With r²SCAN+rVV10, we obtain for RbNaSn2Br6 (space group R3) a ΔE(VB1–VB2) of 1.89 eV.
Calculations on lithium orthotantalate (space group Pmn2$_1$) with r2SCAN yield an electron effective mass m$_n$* (density of states) of 0.71 mₑ, a CB effective density of states at 300 K of 1.5e+19 per cm³, an energy separation between the two lowest conduction bands of 0.38 eV, a m$_h$* of 6.7 mₑ, a hole density-of-states effective mass of 16 mₑ and a hole effective density of states (Nv) at 300 K of 1.7e+21 per cm³.
With r2SCAN, we obtain for Cr$_2$CoIr (space group I4/mmm) a C$_{abs}$/V of a small sphere in water (400–700 nm) of 8.9 μm²/μm³ and a C$_{abs}$/V of a small sphere in water (700–1350 nm) of 3.9 μm²/μm³.
With r²SCAN+U, we obtain for LiCuP3O9 (space group P-1) a net spin moment of 0.07 μ_B/atom.